Formula & Symmetry & Case & Method & Remark & Result \\
\hline
rutile germanium(IV) oxide & - & vacancy-As pair ($\mathrm{V_{Ge}}$–$\mathrm{As_{Ge}}$), charge -2, spin 1/2, about C1 symmetry, nucleus: O with 2 Ge at 1.77 Å, 2.79 Å from the atom with the most spin & PBEsol on HSE06 geometries & - & isotropic ¹⁷O hyperfine coupling a -5.58 MHz; axial ¹⁷O hyperfine coupling b (A∥ = a + 2b) -8.71 MHz; net spin on the atom (in its Voronoi cell) 0.057 electrons \\
magnesium monoxide & - & vacancy-Sc pair ($\mathrm{V_{O}}$–$\mathrm{Sc_{Mg}}$), charge 0, spin 1/2, about C2v symmetry, nucleus: O with 6 Mg at 2.09 to 2.13 Å, 3.61 Å from the atom with the most spin, mean of 4 alike & DD-PBE0 on HSE06 geometries & - & isotropic ¹⁷O hyperfine coupling a -9.64 MHz; axial ¹⁷O hyperfine coupling b (A∥ = a + 2b) -1.21 MHz; quadrupole coupling eQVzz/h of ¹⁷O -0.09 MHz; net spin on the atom (in its Voronoi cell) 0.008 electrons \\
theta-aluminum(III) oxide & - & N-F pair ($\mathrm{N_{O}}$–$\mathrm{F_{O}}$), charge -1, spin 1/2, on the O site with 3 Al at a mean 1.83 Å and the O site with 4 Al at a mean 1.93 Å, about C1 symmetry, nucleus: O with 3 Al at 1.78 to 1.88 Å, 3.4 Å from the atom with the most spin & DD-PBE0 on HSE06 geometries & this charge is never the stable one & isotropic ¹⁷O hyperfine coupling a -95.3 MHz; axial ¹⁷O hyperfine coupling b (A∥ = a + 2b) -5.98 MHz; quadrupole coupling eQVzz/h of ¹⁷O 3.12 MHz; net spin on the atom (in its Voronoi cell) 0.064 electrons \\
zircon-type hafnium(IV) silicate & - & N-Al pair ($\mathrm{N_{O}}$–$\mathrm{Al_{Si}}$), charge +1, spin 1/2, about C1 symmetry, nucleus: O with 1 Si at 1.60 Å and 2 Hf at 2.13 to 2.33 Å, 2.49 Å from the atom with the most spin & PBEsol on HSE06 geometries & this charge is never the stable one & isotropic ¹⁷O hyperfine coupling a -6.51 MHz; axial ¹⁷O hyperfine coupling b (A∥ = a + 2b) -11.6 MHz; quadrupole coupling eQVzz/h of ¹⁷O -2.55 MHz; net spin on the atom (in its Voronoi cell) 0.070 electrons \\
baddeleyite (zirconium(IV) oxide) & - & Ga-Al pair ($\mathrm{Ga_{Zr}}$–$\mathrm{Al_{Zr}}$), charge -1, spin 1/2, about C1 symmetry, nucleus: O with 1 Ga at 1.91 Å and 2 Zr at 2.13 to 2.19 Å, 2.56 Å from the atom with the most spin & DD-PBE0 on HSE06 geometries & this charge is never the stable one & isotropic ¹⁷O hyperfine coupling a -15.9 MHz; axial ¹⁷O hyperfine coupling b (A∥ = a + 2b) -13.5 MHz; quadrupole coupling eQVzz/h of ¹⁷O -4.10 MHz; net spin on the atom (in its Voronoi cell) 0.076 electrons \\
anatase TiO2 & I41/amd & Y on Ti's site next to Y on Ti's site, charge -1, spin 1/2, about C1 symmetry, nucleus: O with 2 Ti at 2.05 to 2.25 Å and 1 Y at 2.37 Å, with the most spin & PBEsol on HSE06 geometries & - & isotropic ¹⁷O hyperfine coupling a -26.9 MHz; axial ¹⁷O hyperfine coupling b (A∥ = a + 2b) -107 MHz; quadrupole coupling eQVzz/h of ¹⁷O -11.7 MHz; net spin on the atom (in its Voronoi cell) 0.747 electrons \\
o-hafnium(IV) oxide & Pca2$_1$ & Zr-Ti pair ($\mathrm{Zr_{Hf}}$–$\mathrm{Ti_{Hf}}$), charge +1, spin 1/2, about C1 symmetry, nucleus: O with 1 Ti at 1.88 Å, 1 Hf at 2.22 Å and 1 Zr at 2.51 Å, 2.3 Å from the atom with the most spin & DD-PBE0 on HSE06 geometries & a lower, rearranged state exists; the electron may be partly the host's own & isotropic ¹⁷O hyperfine coupling a -39.2 MHz; axial ¹⁷O hyperfine coupling b (A∥ = a + 2b) -54.5 MHz; quadrupole coupling eQVzz/h of ¹⁷O -5.19 MHz; net spin on the atom (in its Voronoi cell) 0.342 electrons \\
wurtzite GaN & P63mc & Mn on Ga's site next to O on N's site, charge +1, spin 2, about Cs symmetry, nucleus: O with 3 Ga at 1.99 to 2.00 Å and 1 Mn at 2.15 Å, part of the defect, 2.15 Å from the atom with the most spin & r2SCAN on HSE06 geometries & in a test radical the isotropic part was over 25% off the all-electron value & isotropic ¹⁷O hyperfine coupling a -14.9 MHz; axial ¹⁷O hyperfine coupling b (A∥ = a + 2b) -1.99 MHz \\